With r2SCAN-D4//ωB97X-D3(BJ), we obtain for the gas-phase dissociative ionization e⁻ + AlMe2(nBu) → AlMe(nBu) + CH3⁺ + 2 e⁻ (remark: not checked against measurements) a thermochemical reaction threshold ΔE(0 K) of 13.42 eV.
With r2SCAN+rVV10, we obtain for one CH4 molecule in densified glassy SiO2 (most favorable site in one cell, center to nearest glass atom 2.84 Å before insertion, shortest contact after insertion 2.25 Å for H–O, no thermal motion) (remark: the glass is a bond-switching model) a 7th highest harmonic frequency of the guest (host atoms fixed) of 1330 cm-1, a 8th highest harmonic frequency of the guest (host atoms fixed) of 1330 cm-1, a 9th highest harmonic frequency of the guest (host atoms fixed) of 1320 cm-1, a 10th highest harmonic frequency of the guest (host atoms fixed) of 370 cm-1, a 11th highest harmonic frequency of the guest (host atoms fixed) of 350 cm-1 and a 12th highest harmonic frequency of the guest (host atoms fixed) of 280 cm-1.
With harmonic transition-state theory on RPBE//rev-vdW-DF2, we obtain for the reaction SiHSiH* → 2 SiH* on Ru(10-15) (remark: an adsorbate has partly split) a log10 of the forward rate coefficient in s⁻¹ at 200 °C of 3.9, a log10 of the forward rate coefficient in s⁻¹ at 300 °C of 5.5 and a log10 of the forward rate coefficient in s⁻¹ at 400 °C of 6.6.
With DFT (r2SCAN), we obtain for an O atom (bonded to 1 In and 2 Ga; 2.81 Å from the defect) at interstitial H (charge +1; as a hydroxyl; nearest metals Ga at 2.5 Å, In at 2.7 Å, Ga at 2.8 Å, In at 3.1 Å and Ga at 3.2 Å) in amorphous 1:4:1 indium-gallium-zinc oxide (remark: such values missed their lab check; a learned potential made the glass) a ¹⁷O quadrupole coupling C_Q (eQV_zz/h) of 6.03 MHz and an electric field gradient asymmetry parameter of 0.28.
With RPBE//rev-vdW-DF2, we obtain for SiH2SiH2 adsorbed on Ni/Si-terminated NiSi(010) (axes b < a < c) (remark: the same calculation in rev-vdW-DF2 missed its lab check; some starts fell apart, so it may be short-lived) a formation energy referenced to gas-phase SiH4 and H2 of -0.73 eV.
With RPBE//r2SCAN+rVV10, we obtain for the etch step *IrCl2 + *Cl → IrCl3(g) (the Ir is an adatom, and takes Cl from the terrace) on (111) surface of iridium carrying 5.9 Cl per nm² on the terrace (cell area 1.02 nm²) (remark: not checked against measurements) an E_rxn to the adsorbed product state of -0.37 eV and an energy change to the adsorbed product in its lowest-energy binding mode found of -0.41 eV.
With PBE0-D3(BJ)//ωB97X-D3(BJ), we obtain for the gas-phase dissociative electron attachment e⁻ + Si(OH)(OtBu) → Si(OtBu)⁻ + OH (remark: not checked against measurements) a thermochemical reaction threshold ΔE(0 K) of 4.60 eV.
With DFT (r2SCAN), we obtain for interstitial hydrogen in low-density amorphous InGaZnO4 (5.24 g/cm³) (q = -1, hydroxyl, d(O–In) = 2.12, 2.32 Å, d(O–Zn) = 2.19 Å, d(H···O) = 2.29 Å to the next O) (remark: a learned potential made the glass; this method's wavenumbers just missed their lab check) a harmonic O–H stretch wavenumber of 3694 cm-1, a d_O-H of 0.967 Å and a net Bader charge of H of 0.58 e.